compound & case & method & remark & result \\
\hline
W (110), bare & reaction SiH(NMe2)3 → Si(NMe2)3* + H* (SiH(NMe2)3 = tris(dimethylamino)silane) at a full inhibitor layer of aniline (bound by aniline → C6H6N* + ½ H2; 2.0 per nm²), 1.48 nm² surface unit cell & optB88-vdW//r2SCAN+rVV10 & not checked against measurements & transition-state level, with the zero of energy at the separated reactants -0.32 eV; reaction energy before product desorption, relative to the separated reactants -0.73 eV \\
Ru (0001), bare & reaction [C4H9S]* + Ru(C6H6)(chd) → [C4H9S]Ru(C6H6)* + chd (Ru(C6H6)(chd) = (benzene)(1,3-cyclohexadiene)ruthenium) at a full inhibitor layer of butanethiol (bound by BuSH → C4H9S* + ½ H2; 5.7 per nm²), 1.57 nm² surface unit cell & rev-vdW-DF2//r2SCAN+rVV10 & not checked against measurements; from a constrained structure, not a true saddle & transition-state level, with the zero of energy at the separated reactants 6.83 eV; activation barrier from the adsorbed state 7.32 eV \\
pristine (100) surface of TiN & reaction [C6H5S]* + Ru(EtCp)2 → EtCp* + [C6H5S]Ru(EtCp) (Ru(EtCp)2 = bis(ethylcyclopentadienyl)ruthenium) at a full inhibitor layer of benzenethiol (bound by PhSH → C6H5S* + ½ H2; 2.8 per nm²), less one molecule per cell,, 1.78 nm² surface unit cell & optB88-vdW//r2SCAN+rVV10 & not checked against measurements; a lower path may exist; from a constrained structure, not a true saddle & transition-state level, with the zero of energy at the separated reactants 1.93 eV \\
Cu (111), bare & reaction RuO4 → RuO4* (between the inhibitors) at a full inhibitor layer of benzotriazole (bound by benzotriazole → C6H4N3* + ½ H2; 4.7 per nm²), less one molecule per cell,, 1.48 nm² surface unit cell & optB88-vdW//r2SCAN+rVV10 & not checked against measurements; the inhibitors move aside, over an unknown barrier; the top may be a constrained point on the way into the layer & transition-state level, with the zero of energy at the separated reactants -0.45 eV \\
amorphous SiO2 with 4.1 OH per nm² & reaction O-H* + MoOCl4 → O-MoOCl3* + HCl at a full inhibitor layer of butylphosphonic acid (bound by BuPO3H2 + OH* → PC4H10O3* + H2O; 3.4 per nm²), less one molecule per cell,, 1.45 nm² cell & r2SCAN+rVV10 & not checked against measurements; one patch of a glass that a learned potential made; the slab has a lower form & transition-state level, with the zero of energy at the separated reactants 0.75 eV; activation barrier from the adsorbed state 2.06 eV; change in transition-state energy on inhibition, inhibited minus uninhibited, most favourable site on each surface 1.19 eV; reaction energy before product desorption, relative to the separated reactants 0.01 eV; E(separated products) − E(separated reactants) 0.14 eV \\
amorphous TiO2 film surface with an areal OH density of 4.1/nm² & reaction O-H* + HfCl4 → O-HfCl3* + HCl at a full inhibitor layer of butanethiol (bound by BuSH + OH* → C4H9S* + H2O; 2.7 per nm²), 1.46 nm² surface unit cell & r2SCAN+rVV10 & not checked against measurements; an unconfirmed saddle; one patch of a glass that a learned potential made & transition-state level, with the zero of energy at the separated reactants -0.96 eV; activation barrier from the adsorbed state 1.07 eV; change in transition-state energy on inhibition, inhibited minus uninhibited, most favourable site on each surface 0.51 eV \\
amorphous Ta2O5 film surface with an areal OH density of 4.7/nm² & reaction [C5H7O2]* + Hf(NMe2)4 → NMe2* + [C5H7O2]Hf(NMe2)3* (Hf(NMe2)4 = tetrakis(dimethylamido)hafnium) at a full inhibitor layer of acetylacetone (enol) (bound by Hacac + OH* → C5H7O2* + H2O; 3.1 per nm²), 1.27 nm² surface unit cell & HSE06-D3(BJ)//r2SCAN+rVV10 & not checked against measurements; an unconfirmed saddle; one patch of a glass that a learned potential made; the slab has a lower form & transition-state level, with the zero of energy at the separated reactants 0.91 eV; activation barrier from the adsorbed state 1.80 eV \\
bare C54 TiSi2(001) surface & reaction Hf(NEtMe)4 → Hf(NEtMe)3* + NEtMe* (with further changes of bonds; Hf(NEtMe)4 = tetrakis(ethylmethylamido)hafnium), 1.57 nm² surface unit cell & RPBE//r2SCAN+rVV10 & r2SCAN+rVV10 missed its lab check on barriers; its electronic state is in doubt; other bonds change too; the saddle may be that of another motion; the slab has a lower form & transition-state level, with the zero of energy at the separated reactants 0.58 eV \\
Cu2O(100) with 5.6 bridging OH/nm² (model of native copper oxide) & reaction Ru(tmm)(CO)3 → Ru(tmm)(CO)2* + CO (Ru(tmm)(CO)3 = tricarbonyl(trimethylenemethane)ruthenium) at a full inhibitor layer of bis(dimethylamino)dimethylsilane (bound by SiMe2(NMe2)2 + H* → SiC4H12N* + C2H7N; 1.4 per nm²), 1.43 nm² surface unit cell & rev-vdW-DF2//r2SCAN+rVV10 & not checked against measurements & transition-state level, with the zero of energy at the separated reactants 1.37 eV; activation barrier from the adsorbed state 1.87 eV; change in transition-state energy on inhibition, inhibited minus uninhibited, most favourable site on each surface 0.45 eV; reaction energy before product desorption, relative to the separated reactants 1.21 eV; E(separated products) − E(separated reactants) 1.43 eV \\
amorphous Al2O3 film surface with an areal OH density of 7.2/nm² & reaction HfCl4 → HfCl3* + Cl*, 1.11 nm² surface unit cell & HSE06-D3(BJ)//r2SCAN+rVV10 & r2SCAN+rVV10 missed its lab check on barriers; one patch of a glass that a learned potential made; other bonds change too; the slab has a lower form & transition-state level, with the zero of energy at the separated reactants -2.57 eV \\
amorphous HfO2 with 6.7 OH per nm² & reaction O-H* + Hf(MeCp)2Me(OMe) → O-Hf(MeCp)2(OMe)* + CH4 (Hf(MeCp)2Me(OMe) = methoxo(methyl)bis(methylcyclopentadienyl)hafnium) at a full inhibitor layer of acetylacetone (enol) (bound by Hacac + OH* → C5H7O2* + H2O; 3.3 per nm²), 1.19 nm² cell & r2SCAN+rVV10 & not checked against measurements; a higher saddle may lie on the way; a spectator ligand has slipped on or left its metal; a surface atom is drawn up, over an unknown barrier; an unconfirmed saddle; one patch of a glass that a learned potential made & transition-state level, with the zero of energy at the separated reactants 2.11 eV; activation barrier from the adsorbed state 2.86 eV; change in transition-state energy on inhibition, inhibited minus uninhibited, most favourable site on each surface 2.74 eV \\
porous methylated silica glass (SiCOH) containing two CH3 groups per three Si (modeled by Si27C18O45H54) & reaction Si-CH3 + HF → Si-F + CH4 of one molecule with one Si-CH3 bond, at one 1.84 Å bond picked for a low transition state, with the attacked Si bonded to O at 1.62, O at 1.62, O at 1.63 and C at 1.84 Å, and the leaving C to H at 1.09, H at 1.10, H at 1.10 and Si at 1.84 Å at angles of 110°, 111° and 111° to the bond & r2SCAN+rVV10 & barely checked against measurements; the glass is a bond-switching model; probably about 0.2 eV too low, to judge by coupled cluster on molecules & ΔE‡ (relative to the separated gas molecule and glass) 1.25 eV; activation energy relative to the molecule's lowest-energy state next to the bond 1.72 eV \\
a-Si3N4 with an areal density of 4.3 per nm² for NH2 and 4.3 per nm² for NH & reaction [C2HN3]H* + RuO4 → [C2HN3]ORuO2(OH)* at a full inhibitor layer of 1,2,4-triazole (bound by triazole + NH2* → C2H2N3* + NH3; 3.4 per nm²), less one molecule per cell,, 1.16 nm² surface unit cell & HSE06-D3(BJ)//r2SCAN+rVV10 & not checked against measurements; its edge-sharing tetrahedra may be unusually reactive; one patch of a glass that a learned potential made; the slab has a lower form & transition-state level, with the zero of energy at the separated reactants 0.47 eV; activation barrier from the adsorbed state 1.10 eV; reaction energy before product desorption, relative to the separated reactants -2.36 eV \\
Si40O70 model of amorphous SiOₓ with x = 1.75 & reaction Si-Si + HF → Si-F + H-Si of one molecule with one Si-Si bond, scission of a representative 2.32 Å Si–Si bond, attacked end attached to 3 O and 1 Si, leaving end to 2 O and 2 Si at 106°, 106° and 117° relative to the scissile bond & PBE0-D3(BJ) on r2SCAN+rVV10 geometries & barely checked against measurements; the glass is a bond-switching model; other bonds change too; probably about 0.2 eV too low, to judge by coupled cluster on molecules & ΔE‡ (relative to the separated gas molecule and glass) 2.12 eV; activation energy relative to the molecule's lowest-energy state next to the bond 2.04 eV \\
Si(111), with one H on each top Si atom & etch step (*Si)GeCl3 + Cl(g) → *Si• + GeCl4(g) (Cl• breaking the last Ge-Si back bond, from the Ge side), 1.15 nm² cell & RPBE//r2SCAN+rVV10 & r2SCAN+rVV10 missed its lab check on barriers; semilocal DFT tends to lower or remove radicals' barriers; the saddle covers only a later part of the step; without the halogen atom's spin-orbit coupling & relative energy of the transition state, with the separated reactants as zero -0.29 eV \\
non-crystalline SiCN hydrogenated to 39 at.% H (cell formula Si36N22C28H54) & reaction Si-N + HCl → Si-Cl + H-N of one molecule with one Si-N bond, at one 1.77 Å bond picked for a low transition state, with the attacked Si bonded to 1 H, 1 N and 2 C, and the leaving N to 1 H and 2 Si at angles of 114° and 121° to the bond & r2SCAN on r2SCAN+rVV10 geometries & barely checked against measurements; the glass is a bond-switching model; probably about 0.2 eV too low, to judge by coupled cluster on molecules; the highest of 2 saddles; a higher saddle may lie on the way & ΔE‡ (relative to the separated gas molecule and glass) 0.08 eV; activation energy relative to the molecule's lowest-energy state next to the bond 0.26 eV \\
amorphous InGaZnO4 film surface with an areal OH density of 6.9/nm² & reaction O-H* + Ru(EtCp)2 → O-Ru(EtCp)* + EtCpH (Ru(EtCp)2 = bis(ethylcyclopentadienyl)ruthenium), 1.16 nm² surface unit cell & rev-vdW-DF2//r2SCAN+rVV10 & r2SCAN+rVV10 missed its lab check on barriers; one patch of a glass that a learned potential made; the slab has a lower form & transition-state level, with the zero of energy at the separated reactants 0.71 eV \\
Co (0001), bare & reaction MoO2Cl2 → MoO2Cl* + Cl* at a full inhibitor layer of ethanol (bound by EtOH → C2H5O* + ½ H2; 5.4 per nm²), 1.47 nm² surface unit cell & optB88-vdW//r2SCAN+rVV10 & not checked against measurements; from a constrained structure, not a true saddle; the inhibitors move aside, over an unknown barrier; the top may be a constrained point on the way into the layer & transition-state level, with the zero of energy at the separated reactants -0.32 eV \\
bare Mo(110) & reaction Mo(cht)(CO)3 → Mo(cht)(CO)2* + CO* (Mo(cht)(CO)3 = tricarbonyl(cycloheptatriene)molybdenum), 1.12 nm² cell & rev-vdW-DF2//r2SCAN+rVV10 & r2SCAN+rVV10 missed its lab check on barriers; a higher saddle may lie on the way & transition-state level, with the zero of energy at the separated reactants -4.94 eV \\
amorphous silicon nitride with excess silicon and 13 at.% incorporated H (SiN:H, simulated as Si52N56H16) & reaction Si-N + H2 → Si-H + H-N of one molecule with one Si-N bond, at one 1.79 Å bond picked as typical, with the attacked Si bonded to 1 H, 2 N and 1 Si, and the leaving N to 3 Si at angles of 108° and 115° to the bond & r2SCAN+rVV10 & barely checked against measurements; the glass is a bond-switching model; other bonds change too; probably about 0.2 eV too low, to judge by coupled cluster on molecules & ΔE‡ (relative to the separated gas molecule and glass) 2.51 eV; activation energy relative to the molecule's lowest-energy state next to the bond 1.92 eV \\
hydroxylated monoclinic ZrO2(-111) facet bearing 4.5 bridging OH groups per square nanometer & reaction O-H* + Hf(NMe2)4 → O-Hf(NMe2)3* + HNMe2 (Hf(NMe2)4 = tetrakis(dimethylamido)hafnium) at a full inhibitor layer of butanal (bound by butanal + H* → C4H9O*; 3.0 per nm²), less one molecule per cell,, 1.33 nm² surface unit cell & ωB97M-V//r2SCAN+rVV10 & not checked against measurements; an unconfirmed saddle & transition-state level, with the zero of energy at the separated reactants -1.93 eV; activation barrier from the adsorbed state 0.57 eV; change in transition-state energy on inhibition, inhibited minus uninhibited, most favourable site on each surface 0.70 eV \\
hybrid organosilica glass (SiCOH) with CH2 substituted for one in four bridging oxygens (simulation cell Si32C16O48H32) & reaction Si-C + H2 → Si-H + H-C of one molecule with one Si-C bond, 1.86 Å bond selected for a low-energy activated complex, first shell of 1 O and 3 C for the attacked Si, 2 H and 2 Si for the leaving C, Si–C–neighbor angles 99°, 107°, 132° & r2SCAN on r2SCAN+rVV10 geometries & barely checked against measurements; the glass is a bond-switching model; other bonds change too; probably about 0.2 eV too low, to judge by coupled cluster on molecules & ΔE‡ (relative to the separated gas molecule and glass) 2.75 eV; activation energy relative to the molecule's lowest-energy state next to the bond 2.66 eV \\
CaMgSi2O6 glass & reaction Si-O + H2O → Si-OH + H-O of one molecule with one Si-O bond, for a representative 1.68 Å bond between the Si under attack (bound to 4 O) and the leaving-group O (bound to 2 Si and 1 Ca, at 89° and 124° to the bond) & r2SCAN on r2SCAN+rVV10 geometries & barely checked against measurements; a learned potential made the glass; other bonds change too; probably about 0.2 eV too low, to judge by coupled cluster on molecules; the search is unsure in glasses with a metal; includes a lasting rearrangement of the glass & ΔE‡ (relative to the separated gas molecule and glass) 1.66 eV \\